Cu2HgGeSe3Te (Cm) by PET-MAD-S 1.6 (machine-learned potential) -> energy of formation -0.25 eV per atom
In6S7 (P21/m), -0.8% uniaxial strain along [010] by r²SCAN -> energy relative to the unstrained cell 0.399 meV/atom, uniaxial stress, positive in tension -0.635 GPa